DFT-PBEsol run on NbTa₃Hf₃C₇ in P1, neutral antisite Nb on the Hf sublattice (site 1 of 3), 28-atom cell, from the pure elements (remark: doubtful: it relaxed to a cell whose proportions differ from the given one's by over 8%) finished: formation energy = 0.90 eV
DFT (r2SCAN) run on AlLaGe in P6₃/mmc, neutral La monovacancy (site 2 of 2), 48-atom cell, from the pure elements finished: formation energy = 3.23 eV
TPSS run on Rh₆ZrGe₄ in P6̄m2, neutral Rh monovacancy (5-fold site), 33-atom cell, from the pure elements (remark: doubtful: it includes the strain energy of another functional's geometry) finished: formation energy = 1.61 eV
r2SCAN+D3(BJ) run on GaIn₆ScN₈ in Pm, neutral antisite Ga on the In sublattice (site 5 of 6), 32-atom cell, from the pure elements (remark: doubtful: it includes the strain energy of another functional's geometry) finished: formation energy = -0.75 eV
DFT (r2SCAN) run on WTa₃C₃ in R3m, neutral O at an interstitial site, 28-atom cell, from the pure elements finished: formation energy = -2.85 eV
hybrid DFT (HSE06) run on Ga₂CaO₄ in Fd3̄m, neutral Ca monovacancy, 28-atom cell, from the pure elements (remark: doubtful: it includes the strain energy of another functional's geometry) finished: formation energy = 9.07 eV
MACE-MPA-0 (machine-learned potential) run on Pd₃Fe in P6₃/mmc, neutral antisite Fe on the Pd sublattice, 24-atom cell, Fe-rich finished: formation energy = 0.00 eV
rMS-RPBEl run on Hf5ZrC6 in P-3m1, neutral H interstitial, 36-atom cell, from the pure elements (remark: doubtful: it includes the strain energy of another functional's geometry) finished: formation energy = 0.87 eV
BEEF-vdW run on Ga4PAs3 in P3m1, neutral P-on-Ga antisite (site 6 of 8), 48-atom cell, from the pure elements (remark: doubtful: it includes the strain energy of another functional's geometry) finished: formation energy = 2.47 eV
DFT (r2SCAN) run on Pd₃YSe₄ in Pm3̄n, neutral H at an interstitial site, 32-atom cell, from the pure elements finished: formation energy = 1.76 eV
PET-OMat-S (machine-learned potential) run on Zn₇S₅Se₂ in Imm2, neutral Se monovacancy, 28-atom cell, from the pure elements finished: formation energy = 3.47 eV
DFT-PBEsol run on Ga₆Ti₅Hf in Immm, neutral Ga monovacancy (next to 4 Ga, 2 Hf and 6 Ti), 36-atom cell, from the pure elements finished: formation energy = 2.40 eV
r2SCAN+rVV10 run on InGa3P3Sb in Pm, neutral Ga vacancy (next to 4 P), 32-atom cell, from the pure elements (remark: doubtful: it includes the strain energy of another functional's geometry) finished: formation energy = 3.89 eV
DFT (r2SCAN) run on Cu3NbS3Se in R3m, neutral S vacancy, 32-atom cell, from the pure elements finished: formation energy = 4.18 eV
r2SCAN+SOC run on Pt₈LaCa₃ in P3m1, neutral Pt monovacancy (site 1 of 4), 36-atom cell, from the pure elements (remark: doubtful: it includes the strain energy of another functional's geometry) finished: formation energy = 1.56 eV
DFT-PBEsol run on ordered Ga₀.₇₅Al₀.₂₅N in R3m, neutral Ga monovacancy (site 3 of 3), 32-atom cell, from the pure elements finished: formation energy = 7.49 eV
DFT (r2SCAN) run on Mg5AgZn2 in Fmmm, neutral O interstitial, 32-atom cell, from the pure elements finished: formation energy = -3.80 eV
r2SCAN+rVV10 run on SnAg₂RaS₄ in I222, neutral Sn monovacancy, 32-atom cell, from the pure elements finished: formation energy = 5.58 eV
DFT-PBEsol run on InAu₂AgSb₂ in P4̄m2, neutral Sb monovacancy (site 2 of 2), 24-atom cell, from the pure elements finished: formation energy = 1.10 eV
optPBE-vdW run on SnGa₂ZnO₆ in P3̄m1, neutral antisite Sn on the Zn sublattice, 40-atom cell, from the pure elements (remark: doubtful) finished: formation energy = -0.41 eV
DFT (r2SCAN) run on RhRu₃La₂Ge₄ in P4̄m2, neutral Ge monovacancy (next to 1 Ge, 2 Rh and 2 Ru), 30-atom cell, from the pure elements finished: formation energy = 3.78 eV
DFT-PBEsol run on TlMg₂ in P31m, neutral Tl monovacancy (site 1 of 2), 54-atom cell, Mg-rich finished: formation energy = 0.53 eV
AM05 run on Al₄HfSc in F4̄3m, neutral antisite Sc on the Al sublattice, 48-atom cell, from the pure elements (remark: doubtful: it includes the strain energy of another functional's geometry) finished: formation energy = 1.46 eV
LAK run on SnBa₅S₆ in C2/m, neutral Ar at an interstitial site, 36-atom cell, from the pure elements (remark: doubtful: it includes the strain energy of another functional's geometry) finished: formation energy = 2.59 eV
hybrid DFT (HSE06) run on PdLi₂TeO₆ in R3, neutral O monovacancy (site 1 of 2), 40-atom cell, from the pure elements (remark: doubtful: it includes the strain energy of another functional's geometry) finished: formation energy = 2.33 eV
hybrid DFT (HSE06) run on Al₃In₃P₅Sb in Cm, neutral P monovacancy (site 4 of 5), 36-atom cell, from the pure elements (remark: doubtful: it includes the strain energy of another functional's geometry) finished: formation energy = 3.62 eV
hybrid DFT (HSE06) run on SnNiMg₁₄ in Amm2, neutral Mg monovacancy (site 4 of 7), 32-atom cell, from the pure elements (remark: doubtful: it includes the strain energy of another functional's geometry) finished: formation energy = 0.71 eV
PET-MAD-S 1.6 (machine-learned potential) run on ordered Sn₀.₂₅Si₀.₇₅ in P3m1, neutral Sn monovacancy (site 2 of 3), 36-atom cell, Si-rich finished: formation energy = 3.62 eV
DFT-PBEsol run on NiCoFe₅Mn in Immm, neutral H at an interstitial site, 32-atom cell, from the pure elements finished: formation energy = 0.07 eV
AM05 run on Pt₃RhSr₂Si₄ in P4̄m2, neutral Rh interstitial, 30-atom cell, from the pure elements (remark: doubtful: it includes the strain energy of another functional's geometry) finished: formation energy = 1.98 eV
DFT-PBEsol run on Ca4In3 in R-3, neutral Ca vacancy (next to 8 Ca and 6 In), 28-atom cell, In-rich finished: formation energy = -0.36 eV
DFT (r2SCAN) run on Ir2Rh9Co in P4/mmm, neutral Ir vacancy, 48-atom cell, from the pure elements (remark: not the ground state) finished: formation energy = 1.62 eV